## inverse perovskite Ba3PbO (Pm-3m, no. 221), (001) biaxial strain, ε = -1.6%
DFT-PBEsol results
theoretical density: 6.714 g/cm³
mean distance to the closest neighbouring atom: 2.911 angstrom
shortest center-to-vertex distance in the Pb coordination polyhedron: 3.783 angstrom
largest Pb–ligand distance in the first coordination shell: 3.832 angstrom
perpendicular strain ε_⊥ along the (001) normal: 0.942 %